{"compound": "barium nickel trioxide (101̄4)", "space_group": "R3̄m, #166", "system": "treated as non-magnetic", "method": "r2SCAN meta-GGA", "specific surface energy [J m⁻²]": 1.2}
{"compound": "RbKHfTaON₃", "space_group": "Pbca, #61", "method": "r2SCAN meta-GGA", "theoretical band gap [eV]": 2.7}
{"compound": "pyrite-type ZnSe2", "space_group": "Pa-3", "method": "r2SCAN+rVV10", "modulus of rigidity [GPa]": 33, "E [GPa]": 86}
{"compound": "U2Cr2C3", "space_group": "C2/m", "method": "r2SCAN meta-GGA", "plasma frequency anisotropy ωp,mid/ωp,max along the principal axes": 0.84, "solar absorptivity of a planar surface [%]": 41, "visible light transmittance of a film 10 nm thick [%]": 19, "quasi-static Q_LSPR (−ε1/ε2) at 633 nm": 0.00, "reflectance R at λ = 633 nm [%]": 56, "variation of reflectance R with polarisation at 633 nm [points]": 11}